When MnZnO₂ (Cm) is calculated with r2SCAN+U, the maximum local magnetic moment is 4.02 μ_B, the saturation magnetisation μ_0M_s is 0.00 T and the energy gain of the FM state over the most stable alternative spin configuration is -88.6 meV per magnetic atom.

We ran r2SCAN+rVV10 on La2VTe5 (P-1) and found that its maximum local magnetic moment is 2.44 μ_B, its saturation magnetisation μ_0M_s is 0.00 T, its spin polarization ratio at the Fermi energy (absolute value) is 36 % and its energy gain of the FM state over the most stable alternative spin configuration is -23 meV per magnetic atom.

We ran r²SCAN on Al₂ZnMn (P4/mmm) and found that its maximum local magnetic moment is 3.07 μ_B, its saturation magnetisation μ_0M_s is 0.61 T, its spin polarization ratio at the Fermi energy (absolute value) is 4 % and its energy gain of the FM state over the most stable alternative spin configuration is 53.9 meV per magnetic atom.

We ran r2SCAN+U on WNiSiO₆ (I4₁/amd) and found that its maximum local magnetic moment is 1.72 μ_B, its saturation magnetisation μ_0M_s is 0.00 T and its energy gain of the FM state over the most stable alternative spin configuration is -2 meV per magnetic atom.

When IrCoTi₄ (P4/mmm) is calculated with r²SCAN (remark: the magnetic order is undecided), the maximum local magnetic moment is 1.29 μ_B, the saturation magnetisation μ_0M_s is 0.00 T, the spin polarization ratio at the Fermi energy (absolute value) is 0.00 % and the energy gain of the FM state over the most stable alternative spin configuration is 0.0 meV per magnetic atom.

We ran r²SCAN on WVCoN₄ (P3m1) (remark: the magnetic order is undecided) and found that its maximum local magnetic moment is 2.39 μ_B, its saturation magnetisation μ_0M_s is 0.03 T and its spin polarization ratio at the Fermi energy (absolute value) is 6 %.

When AlNiNa₂O₄ (Imma) is calculated with r²SCAN, the maximum local magnetic moment is 0.89 μ_B, the saturation magnetisation μ_0M_s is 0.00 T and the energy gain of the FM state over the most stable alternative spin configuration is -1 meV per magnetic atom.

We ran r2SCAN+U on V₁₂La₁₁O₃₆ (P1) and found that its maximum local magnetic moment is 1.48 μ_B, its saturation magnetisation μ_0M_s is 0.00 T and its energy gain of the FM state over the most stable alternative spin configuration is -10 meV per magnetic atom.

When Au₂CoFe (I4/mmm) is calculated with r²SCAN (remark: the magnetic order is undecided), the maximum local magnetic moment is 3.28 μ_B, the saturation magnetisation μ_0M_s is 1.02 T and the spin polarization ratio at the Fermi energy (absolute value) is 39 %.

We ran r²SCAN on Cr₂Ge (C2/m) and found that its maximum local magnetic moment is 3.25 μ_B, its saturation magnetisation μ_0M_s is 0.02 T and its spin polarization ratio at the Fermi energy (absolute value) is 45 %.

When Mo₄Ga₂O₉ (P3̄c1) is calculated with r2SCAN+U, the maximum local magnetic moment is 1.73 μ_B, the saturation magnetisation μ_0M_s is 0.00 T and the energy gain of the FM state over the most stable alternative spin configuration is -266 meV per magnetic atom.

We ran r2SCAN+U on Ir₂MnO₅ (P6₃/mmc) and found that its maximum local magnetic moment is 3.16 μ_B, its saturation magnetisation μ_0M_s is 0.00 T, its spin polarization ratio at the Fermi energy (absolute value) is 0.00 % and its energy gain of the FM state over the most stable alternative spin configuration is -38 meV per magnetic atom.

When CsAgFeCrV2O9 (P21/m) is calculated with r²SCAN, the maximum local magnetic moment is 3.81 μ_B, the saturation magnetisation μ_0M_s is 0.00 T and the energy gain of the FM state over the most stable alternative spin configuration is -25 meV per magnetic atom.

We ran r2SCAN+U on IrCoO₃ (P6₃/mmc) (remark: the magnetic order is undecided) and found that its maximum local magnetic moment is 2.54 μ_B, its saturation magnetisation μ_0M_s is 0.00 T and its spin polarization ratio at the Fermi energy (absolute value) is 0.00 %.

We ran r²SCAN on AlCo₂W₃ (P2) (remark: the magnetic order is undecided) and found that its maximum local magnetic moment is 2.12 μ_B, its saturation magnetisation μ_0M_s is 0.31 T, its spin polarization ratio at the Fermi energy (absolute value) is 14 % and its energy gain of the FM state over the most stable alternative spin configuration is 0.0 meV per magnetic atom.

We ran r2SCAN+rVV10 on Mo₃IrTe₅ (P1̄) (remark: the magnetic order is undecided) and found that its maximum local magnetic moment is 0.23 μ_B, its saturation magnetisation μ_0M_s is 0.01 T, its spin polarization ratio at the Fermi energy (absolute value) is 14 % and its energy gain of the FM state over the most stable alternative spin configuration is -1 meV per magnetic atom.